Computed values

Formula  System  Method  Remark  Result
a-InGaZnO (In:Ga:Zn = 2:3:1)  O atom (bonded to 2 In and 1 Ga; to 2 In and 2 Ga without the defect; 3.11 Å from the defect) at interstitial H (charge +1; as a hydroxyl; nearest metals Ga at 2.6 Å, Zn at 2.6 Å, In at 2.7 Å, In at 2.7 Å and In at 2.7 Å)  DFT-r2SCAN  not checked against measurements; a learned potential made the glass; the structure isn't a minimum in HSE06; includes a lasting rearrangement of the glass; without the cell's charged background, about 0.2 eV higher per unit of positive charge; with the core hole its sign may differ  initial-state O 1s core-level binding energy shift relative to the O average in the defect-free film -0.01 eV; ΔEB(O 1s, initial state) with respect to the same site in the defect-free cell -0.61 eV
the reaction C2H2* → 2 CH* on Si-terminated Mo3Si(110) precovered with 17.7 Si per nm²  1.35 nm² cell  harmonic transition-state theory on r²SCAN+rVV10//rev-vdW-DF2  the same calculation in rev-vdW-DF2 missed its lab check on clean surfaces' barriers; the surface itself rearranges; an adsorbed state may be short-lived; the search may have missed a lower arrangement of the layer; the barrier may be too low, as DFT didn't follow the whole path  log10 of the reverse rate coefficient in s⁻¹ per surface site at 300 °C, for unit coverages of the reacting species -2.5
Zr at the Σ13 (510)[001] symmetric tilt grain boundary in fcc Cu  one solute atom per 0.98 nm²  DFT-r2SCAN  not checked against measurements  surface segregation energy from a substitutional site in bulk Cu, solute at its most stable site on either fracture surface (negative if bound) -0.58 eV
a-SiOₓ (x = 1.75, Si40O70 model)  reaction Si-O + HCl → Si-Cl + H-O of one molecule with one Si-O bond, at one 1.62 Å bond picked as typical, with the attacked Si bonded to 3 O and 1 Si, and the leaving O to 2 Si at an angle of 156° to the bond, at the transition state  r²SCAN+rVV10  the glass is a bond-switching model  Si–O distance for the scissile bond (attacked to departing atom) 1.92 Å; distance between the attacked Si and the Cl of the molecule 2.63 Å; r(Cl_mol···H_transferred) 1.60 Å; leaving O–transferred H separation 1.09 Å
iPrOH adsorbed on bare bixbyite In2O3(111)  coverage 0.56 per nm², intact  HSE06-D3//r²SCAN+rVV10  -  E_slab+ads − E_slab − E_ads,free -1.27 eV
oxidative addition reaction Mo(CO)5 + H2S → MoH(SH)(CO)5 in the gas phase  -  ωB97X-D3(BJ)  the path may end in a higher isomer of the product  S–H distance in the product (broken bond) 4.02 Å; S–H Mayer bond order in the product (broken bond) 0.02; Mo-S distance in the product (new bond) 2.49 Å; MBO of the newly formed Mo–S bond in the product 1.00; Mo-H distance in the product (new bond) 1.71 Å; MBO of the newly formed Mo–H bond in the product 0.70
Be diffusion in bulk fcc Rh  -  DFT-PBEsol  the same calculation in r2SCAN missed its lab check  activation energy for diffusion (including any defect formation energy) 3.36 eV
glassy La2Hf2O7  reaction Hf-O + HF → Hf-F + H-O of one molecule with one Hf-O bond, single site picked for low TS energy, d(Hf–O) = 2.27 Å, attacked Hf coordination 6 O, leaving O coordination 2 Hf + 2 La, angles to the bond at that O = 90°, 97°, 171°  rev-vdW-DF2 on r²SCAN+rVV10 geometries  the same calculation in r2SCAN+rVV10 missed its lab check on reaction energies; a learned potential made the glass; other bonds change too; the search is unsure in glasses with a metal; the molecule falls apart with no barrier; the attacked bond doesn't fully break  E(product) − E(empty glass) − E(free molecule) -1.29 eV